Simulation summary

TiN(111)–Hf₀.₅Zr₀.₅O₂–TiN(111) sandwich structure with Hf₀.₅Zr₀.₅O₂ in the orthorhombic phase, added N atom (bonded to 3 Ti at 2.13 to 2.17 Å and 2 Zr at 2.17 to 2.27 Å; 1.4 Å outside the electrode's outer plane that the polarization points towards) at interstitial N (1.4 Å outside the electrode's outer plane that the polarization points towards) in a stack / r²SCAN (remark: one small model of the interface; the stack's own moments are left out) / ground-state Bader charge of N -1.83 e
amorphous InZnO_x (In/Zn = 5/1), O atom (bonded to 4 In at 2.14 to 2.39 Å), pristine, quenched model 5 / r2SCAN with semicore states (remark: such values missed their lab check; a learned potential made the glass) / NQCC C_Q for ¹⁷O 1.25 MHz
amorphous In-Zn oxide (In:Zn = 2:1), Zn atom (neighbours O at 2.11, 2.12, 2.15 and 2.25 Å; H at 1.64 Å; nearest metal Zn at 3.14 Å; 1.64 Å from the defect) at interstitial H (charge -1; as H on metal; nearest metals Zn at 1.6 Å, Zn at 2.4 Å, In at 2.7 Å, In at 3.3 Å and In at 3.4 Å) / LAK ΔSCF on r2SCAN geometries (remark: not checked against measurements; a learned potential made the glass; usually not the lowest form at this charge; without the cell's charged background, about 0.2 eV higher per unit of positive charge) / ΔBE(Zn 2p) relative to the Zn mean in the defect-free film 0.01 eV
cubic metallic rhodium (Fm-3m), randomly distributed S_Rh substitutional defects, 2.9 defects per 100 lattice sites / PBEsol (remark: not fully relaxed) / typical S–S nearest-neighbor distance 3.95 angstrom / typical separation of S from its nearest Rh neighbour 2.30 angstrom / typical Rh–Rh nearest-neighbor distance 2.65 angstrom
Ru (P63/mmc), randomly placed Ni atoms on Ru sites, 12.0 per 100 lattice sites / LDA on PBEsol geometries / N(E_F) 0.89 states/(eV atom)
unsupported (101) thin film of I41/amd anatase TiO₂ with a thickness of 6 metal-atom layers, 2×1 in-plane supercell, bare slab, 2 Sc replacing Ti plus 1 O vacancy in a 39 Å² cell, dopants in the film's middle layers / r2SCAN on r2SCAN+rVV10 geometries (remark: not checked against measurements) / solution energy (taking up bixbyite Sc2O3 and giving off rutile TiO2) 0.875 eV per Sc / doping-induced change in vacuum-level offset (absolute value) 0.26 eV
polar orthorhombic (Pca21) HfO2 with Y on 12.5% of the cation sites and compensating vacancies on 3.12% of the O sites, clamped to the polar phase's (111) plane at -2% biaxial strain, in its own lowest orientation, one quasi-random Hf28Y4O62 cell / PBEsol (remark: not checked against measurements) / pseudocubic short-axis length 5.043 angstrom / second-longest pseudocubic lattice parameter 5.079 angstrom / largest pseudocubic lattice parameter 5.191 angstrom
restructured bare (001) surface of monoclinic ZrO₂ following uptake of 5.6 HBr per nm², lateral cell area of 1.07 nm² / r2SCAN+rVV10 (remark: a rebuilt layer, which a real surface needn't reach; from a provisional projection) / mean ICOHP per Br-Zr bond, added Br with 1 Zr neighbors -3.07 eV / mean BO(Br–Zr) by ICOBI, added Br bonded to 1 Zr 0.58
amorphous InZnO_x (In/Zn = 1/3), O atom (neighbours Zn at 1.91 Å (which has 4 O), Zn at 1.93 Å (4 O), Zn at 1.96 Å (3 O), Zn at 2.01 Å (4 O); 5.97 Å from the defect) at an O vacancy holding one H (charge 0; as H on metal; the missing O was bonded to 4 Zn; nearest metals Zn at 1.9 Å, Zn at 2.1 Å, Zn at 2.1 Å, Zn at 2.7 Å and Zn at 3.3 Å) / LAK on r2SCAN geometries (remark: a learned potential made the glass; the structure isn't a minimum in HSE06; it may ionize in a larger cell; this form is never the stable one in HSE06) / s-projected atomic spin population (PAW sphere) 0.004 electrons / l = 1 projected spin population in the atom's PAW augmentation sphere 0.033 electrons
first intermediate in the aqueous cleavage of the Si-N bond of Si(NH2)(OH)2-N(SiH3)2 (a cluster model of silicon nitride) by HF2⁻ with NH4⁺, 3 further explicit waters, etchant at 1 mol/L, its parts already together, associative path; at this point: adduct / ωB97M-V/SMD//B3LYP-D4 / Si-N Wiberg bond order (bond to the leaving group) 0.69 / IAO atomic charge at the Si centre 1.85 e / intrinsic atomic orbital (IAO) charge of the departing nitrogen -1.34 e / WBI of the newly formed Si–F bond 0.48
the reaction cyclo[CH(SiCl)CHCHCHCH]* → (Cp)* + SiCl* on Sc/Si-terminated ScSi(010) (axes c < a < b) / optB88-vdW//rev-vdW-DF2 (remark: the same calculation in rev-vdW-DF2 missed its lab check; the path may rise further; only an estimate, as no saddle converged) / activation energy from the adsorbed reactant 0.15 eV
amorphous GaZnO_x (Ga/Zn = 2/1), O atom (of a hydroxyl; neighbours Ga at 1.89 Å (which has 4 O), Zn at 2.03 Å (4 O), Zn at 2.35 Å (3 O); H at 1.002 Å; 1.0 Å from the defect) at interstitial H (charge -1; as a hydroxyl; nearest metals Ga at 2.5 Å, Zn at 2.5 Å, Zn at 2.5 Å, Zn at 2.6 Å and Ga at 2.7 Å) / r²SCAN (remark: such values missed their lab check; a learned potential made the glass; metals trap two of the electrons; includes a lasting rearrangement of the glass; the sign means little, as η is near 1) / NQCC C_Q for ¹⁷O -4.46 MHz / η (EFG) 0.88